First-principles data

At the PBE0-D3(BJ) level, gaseous Y(OMe)3 shows a dipole moment of 0.01 D, a HOMO energy of -7.12 eV, a computed HOMO-LUMO gap of 5.73 eV, a zero-point energy of 321.5 kJ/mol, a standard entropy at 298 K of 493 J/(mol K) and a harmonic wavenumber of the strongest infrared band of 1194 cm-1.
According to ωB97M-V without VV10//ωB97X-D3(BJ), gaseous CoCl2(OMe2) (name: dichloro(dimethyl ether)cobalt) has a dipole moment of 5.85 D.
At the PBE0-D3(BJ) level, gaseous WCl5(py) (py: pyridine) shows a dipole moment of 7.51 D, a HOMO energy of -6.45 eV, a computed HOMO-LUMO gap of 2.42 eV, a zero-point energy of 258.6 kJ/mol, a standard entropy at 298 K of 516 J/(mol K) and a harmonic wavenumber of the strongest infrared band of 371 cm-1.
According to PBE0-D3(BJ), gaseous ScPh3 has a dipole moment of 1.45 D, a HOMO energy of -6.73 eV, a computed HOMO-LUMO gap of 5.28 eV, a zero-point energy of 705.4 kJ/mol, a standard entropy at 298 K of 567 J/(mol K) and a harmonic wavenumber of the strongest infrared band of 713 cm-1.
At the scalar-relativistic r²SCAN level, the magnesium–lutetium neutral-atom pair in isolation (lowest electronic state found, positive when Lu carries the partial positive charge) shows a dipole moment (0.25 Å apart) of -0.49 D, a dipole moment (0.3 Å apart) of -1.16 D, a dipole moment (0.35 Å apart) of -2.18 D, a dipole moment (0.4 Å apart) of -2.82 D, a dipole moment (0.45 Å apart) of -3.39 D and a dipole moment (0.5 Å apart) of -3.95 D.
At the PBE0-D3(BJ) level, gaseous [B(NHMe)3]2 shows a dipole moment of 0.56 D, a HOMO energy of -5.90 eV, a computed HOMO-LUMO gap of 5.66 eV, a zero-point energy of 894.4 kJ/mol, a standard entropy at 298 K of 639 J/(mol K) and a harmonic wavenumber of the strongest infrared band of 1565 cm-1.
According to PBE0-D3(BJ), gaseous SiF3(OiPr) has a dipole moment of 2.83 D, a HOMO energy of -9.16 eV, a computed HOMO-LUMO gap of 8.82 eV, a zero-point energy of 285.6 kJ/mol, a standard entropy at 298 K of 407 J/(mol K) and a harmonic wavenumber of the strongest infrared band of 1158 cm-1.
According to PBE0-D3(BJ), gaseous In(dmae)3 (dmae: 2-dimethylaminoethoxo) has a dipole moment of 3.23 D, a HOMO energy of -6.14 eV, a computed HOMO-LUMO gap of 5.85 eV, a zero-point energy of 1141.5 kJ/mol, a standard entropy at 298 K of 663 J/(mol K) and a harmonic wavenumber of the strongest infrared band of 2990 cm-1.
According to ωB97M-V without VV10//ωB97X-D3(BJ), gaseous Rh(hfac)(C2H4)2 (name: bis(ethylene)(hexafluoroacetylacetonato)rhodium) has a dipole moment of 2.58 D.
At the PBE0-D3(BJ) level, gaseous In(iPr)Cl2 shows a dipole moment of 4.34 D, a HOMO energy of -7.85 eV, a computed HOMO-LUMO gap of 6.16 eV, a zero-point energy of 249.6 kJ/mol, a standard entropy at 298 K of 416 J/(mol K) and a harmonic wavenumber of the strongest infrared band of 358 cm-1.
At the ωB97X-D3(BJ) level, gaseous Hf(N(CH3)2)I3 shows a dipole moment of 3.38 D.
According to ωB97X-D3(BJ), gaseous RuH(N(SiH3)2)(dmbd)(CO)2 (dmbd: 2,3-dimethylbutadiene) has a dipole moment of 3.31 D.
According to scalar-relativistic r²SCAN, the gallium–tellurium neutral-atom pair in isolation (lowest electronic state found, positive when Te carries the partial positive charge) has a dipole moment (0.8 Å apart) of -0.05 D, a dipole moment (0.9 Å apart) of 0.36 D, a dipole moment (1 Å apart) of 0.85 D, a dipole moment (1.1 Å apart) of 0.96 D, a dipole moment (1.2 Å apart) of 0.84 D and a dipole moment (1.3 Å apart) of 0.63 D.
At the PBE0-D3(BJ) level, gaseous W(CF3)F5 shows a dipole moment of 0.71 D, a HOMO energy of -9.82 eV, a computed HOMO-LUMO gap of 5.24 eV, a zero-point energy of 70.3 kJ/mol, a standard entropy at 298 K of 436 J/(mol K) and a harmonic wavenumber of the strongest infrared band of 721 cm-1.
At the scalar-relativistic r²SCAN level, an isolated pair of neutral He and La atoms (lowest electronic state found, positive if the La end is positive) shows a dipole moment (2.4 Å apart) of -0.73 D, a dipole moment (2.6 Å apart) of -0.80 D, a dipole moment (2.8 Å apart) of -0.78 D, a dipole moment (3 Å apart) of -0.71 D and a dipole moment (3.25 Å apart) of -0.59 D.
According to rev-vdW-DF2, gaseous C5H10Ge (SMILES C#[C][Ge]([CH3])([CH3])[CH3]) (from the crystal with space group P21, 6 formula units per primitive cell, hypothetical packing copied from the Si analogue) has a dipole moment of 0.86 D and a mean Ge-C bond length of 1.948 Å.